DFT results

SiO₂ (amorphous, F coverage 4.1 nm⁻²), etch step (*O)SiF3 + HF(g) → *OH + SiF4(g) (HF breaking the last Si-O back bond; once the site has reacted with 1 HF), at the Si that starts bonded to F at 1.56, F at 1.57, F at 1.57 and O at 1.61 Å, whose 1.61 Å bond breaks, 1.45 nm² cell
functional: rev-vdW-DF2//r2SCAN+rVV10
remark: not checked against measurements; one patch of a glass that a learned potential made; one site of one small amorphous model; the surface is metastable, as it has a lower form
initial-state adsorption energy E_ad (negative for binding): -0.20 eV
energy of reaction for infinitely separated reactants and products: -0.30 eV
ΔE (separated reactants → adsorbed products): -0.44 eV
desorption energy of the gas-phase product: 0.14 eV

surface reaction CH₃OH* + F* ⟶ CH₃O* + HF* on the Rh(111) slab
functional: harmonic transition-state theory on optB88-vdW//rev-vdW-DF2
remark: the same calculation in rev-vdW-DF2 missed its lab check on barriers
log10 of the reverse reaction rate per site in s⁻¹ at unit coverages and 300 °C: 11.5

SiHOC(CH3)(CHC(CH3)(O)) adsorbed on Sc/Si-terminated ScSi(010) (axes c < a < b)
functional: rev-vdW-DF2
remark: this method missed its lab check; the program warned about an electronic state
formation energy relative to CH₄(g), H₂O(g), SiH₄(g) and H₂(g): 1.96 eV

monoclinic ZrO₂ (P2₁/c, No. 14), H–F complex (Hᵢ–Fᵢ), charge +1, spin 1/2, about C1 symmetry, nucleus: Zr with 7 O at 2.07 to 2.24 Å, 2.19 Å from the atom with the most spin
functional: PBEsol on HSE06 geometries
remark: the isotropic part is numerically unsure by about 3 MHz; the isotropic part lacks core polarization
isotropic ⁹¹Zr HFCC: 9.23 MHz